DFT results

Within DFT-PBEsol, YAlGa2N4 (I-4) is found to have an electron effective mass of 0.25 electron masses.

Within DFT-r2SCAN, GaB4N5 (R3m) ((10-10) in-plane biaxial strain of +1%) is found to have an electron effective mass of 0.50 electron masses.

In2GaAlS6 (indium gallium aluminum sulfide) (P-6m2) (under 2 GPa pressure) was studied in DFT-PBE, where its electron effective mass equals 0.12 electron masses.

Within DFT-PBEsol, CdBe3S2Se2 (P3m1) (remark: doubtful) is found to have an electron effective mass of 0.31 electron masses.

Ta2O5 (Cmmm) (+3% uniaxial strain along [100]) was studied in DFT-PBE (remark: doubtful), where its electron effective mass equals 0.41 electron masses.

Al5BP6 (P3m1) was studied in DFT-PBEsol, where its electron effective mass equals 0.22 electron masses.

Within DFT (LDA), ordered Al0.875Ga0.125As (Pm) (remark: doubtful) is found to have an electron effective mass of 0.33 electron masses.

zirconium chloride (ZrCl4) (P2/c) (-3% strain applied along the [100] axis) was studied in DFT (LDA) (remark: doubtful), where its electron effective mass equals 3.10 electron masses.

tetragonal dimagnesium titanate ((001) in-plane biaxial strain of -3%) was studied in AM05, where its electron effective mass equals 3.76 electron masses.

Within DFT-PBEsol, perovskite gadolinium scandium oxide (-0.8% strain applied along the [010] axis) is found to have an electron effective mass of 3.37 electron masses.

Within AM05, Sr2HfSnO6 (strontium hafnium tin oxide) (I4/m) (remark: doubtful) is found to have an electron effective mass of 0.38 electron masses.

Cd4SSeTe2 (Pm) was studied in DFT (LDA), where its electron effective mass equals 0.06 electron masses.

ordered Ge1.5Si1.5N4 (R-3m) ((0001) in-plane biaxial strain of +1.5%) was studied in DFT-PBE, where its electron effective mass equals 0.33 electron masses.

GeBiSbTe4 (R-3m) ([1-100] axis strained by +2%, remaining dimensions unchanged) was studied in rVV10, where its electron effective mass equals 0.13 electron masses.

Na2Zn2CSe (P4mm) (+2.4% strain applied along the [001] axis) was studied in DFT-PBEsol, where its electron effective mass equals 0.12 electron masses.

Ga3AsP2O12 (C2) ((001) in-plane biaxial strain of +0.8%) was studied in DFT-r2SCAN, where its electron effective mass equals 0.58 electron masses.

RbBr2I (P4/mmm) was studied in DFT-PBE (remark: doubtful), where its electron effective mass equals 0.17 electron masses.

Pb2HfTiO6 (I4mm) (+1% biaxial strain in the (100) plane) was studied in DFT-r2SCAN (remark: doubtful), where its electron effective mass equals 0.99 electron masses.

lanthanum scandium oxide (LaScO3) (P3m1) was studied in WC, where its electron effective mass equals 1.02 electron masses.

Within DFT-PBE, ordered AlP0.5As0.5 (R3m) is found to have an electron effective mass of 0.32 electron masses.

Within DFT-PBEsol, strontium hafnium oxide (SrHfO3) (Imma) is found to have an electron effective mass of 0.56 electron masses.

trimagnesium diphosphide (Mg3P2) (P-3m1) was studied in DFT-r2SCAN, where its electron effective mass equals 0.34 electron masses.

Within DFT-PBE, lithium orthotellurate (Li6TeO6) (R-3) ((0001) in-plane biaxial strain of +1.2%) is found to have an electron effective mass of 0.73 electron masses.

cubic potassium cadmium trifluoride (Pm-3m) was studied in r2SCAN+D4, where its electron effective mass equals 0.47 electron masses.

LaAuTi2O6 (lanthanum gold titanium oxide) (P4/mmm) was studied in r2SCAN+D3(BJ), where its electron effective mass equals 0.48 electron masses.

zinc metasilicate (ZnSiO3) (Ibam) ([001] axis strained by +2.4%, remaining dimensions unchanged) was studied in DFT-PBE, where its electron effective mass equals 0.44 electron masses.

Ga3AlP3As (R3m) was studied in DFT-PBEsol (remark: doubtful), where its electron effective mass equals 0.33 electron masses.

Within DFT-PBE, HfTiSnSiO8 (I-4m2) (remark: doubtful: the k-points may have missed a band edge, or a crossing of bands) is found to have an electron effective mass of 2.52 electron masses.

Within LAK, Al3PAs2 (Imm2) (remark: doubtful) is found to have an electron effective mass of 0.34 electron masses.

Within SCAN, CdMnSSe (Cm) is found to have an electron effective mass of 0.12 electron masses.

Within DFT-PBEsol, MgCd2Zn3O6 (magnesium cadmium zinc oxide) (Cm) ((100) in-plane biaxial strain of +3.6%) is found to have an electron effective mass of 0.11 electron masses.

Within mBJ, ZnGeTi2O6 (R3) ((0001) in-plane biaxial strain of -1%) (remark: doubtful) is found to have an electron effective mass of 3.27 electron masses.